{"formula": "NiBi2", "sg": "Pa-3", "case": "(110) surface, 9.2 Å film", "xc": "GGA-PBEsol", "density of electronic states g(E) within roughly 0.4 eV on either side of the Fermi level [states/eV per atom]": 0.586}
{"formula": "Sc₂Cu₂In intermetallic", "sg": "P4/mbm", "xc": "AM05", "remark": "doubtful: the k-mesh, or the interpolation on it, may be too coarse", "density of electronic states g(E) within roughly 0.4 eV on either side of the Fermi level [states/eV per atom]": 0.714}
{"formula": "PtAg3", "sg": "Pm-3m", "case": "Fe substituting for Pt, 1 in 8", "xc": "HSE", "remark": "doubtful: the run may have ended in a false, metastable or unconverged electronic or spin state", "density of electronic states g(E) within roughly 0.4 eV on either side of the Fermi level [states/eV per atom]": 0.285, "spin polarization P close to the Fermi level [%]": -29.56}
{"formula": "Ti₃Sn intermetallic", "sg": "Pm3̄m", "case": "As at the Sn position, 1-in-8 replacement", "xc": "rVV10+SOC", "density of electronic states g(E) within roughly 0.4 eV on either side of the Fermi level [states/eV per atom]": 1.486}
{"formula": "Nb₄Si₄BiSb₃", "sg": "I4mm", "xc": "GGA-PBEsol", "density of electronic states g(E) within roughly 0.4 eV on either side of the Fermi level [states/eV per atom]": 0.236, "ΔH_mix relative to NbSiSb (P4/nmm) and NbSiBi (P4/nmm) [meV per atom]": 6.573}
{"formula": "Ti8Nb2CrSb5", "sg": "C2", "case": "Bi substituting for Sb (next to 2 Nb and 8 Ti), 1 in 10", "xc": "r²SCAN+rVV10+SOC", "density of electronic states g(E) within roughly 0.4 eV on either side of the Fermi level [states/eV per atom]": 0.800}
{"formula": "Ba₂Au₂Al₆Si₃ (barium gold aluminum silicide)", "sg": "I4mm", "xc": "HSE", "density of electronic states g(E) within roughly 0.4 eV on either side of the Fermi level [states/eV per atom]": 0.255}
{"formula": "ScTeS", "sg": "Cmcm", "case": "neutral O interstitial, supercell size: 36 atoms", "xc": "HSE", "density of electronic states g(E) within roughly 0.4 eV on either side of the Fermi level [states/eV per atom]": 0.116}
{"formula": "ZrSnTe₄ (zirconium tin telluride)", "sg": "Imma", "xc": "GGA-PBEsol", "density of electronic states g(E) within roughly 0.4 eV on either side of the Fermi level [states/eV per atom]": 0.506}
{"formula": "SrCuO2", "sg": "Cmcm", "case": "Sb substituting for Cu, 1 in 8", "xc": "GGA-PBEsol", "density of electronic states g(E) within roughly 0.4 eV on either side of the Fermi level [states/eV per atom]": 0.225}
{"formula": "Ag₁₀In₃SnSb₂ (silver indium tin antimonide)", "sg": "Pm", "case": "neutral In vacancy (next to 12 Ag), supercell size: 32 atoms", "xc": "GGA-PBEsol", "remark": "doubtful: a label or description may not fit the structure that was computed", "density of electronic states g(E) within roughly 0.4 eV on either side of the Fermi level [states/eV per atom]": 0.328}
{"formula": "MoNi₉Ga₂ intermetallic", "sg": "P4/mmm", "case": "neutral Ni vacancy (site 1 of 4), supercell size: 48 atoms", "xc": "BEEF-vdW", "density of electronic states g(E) within roughly 0.4 eV on either side of the Fermi level [states/eV per atom]": 0.756}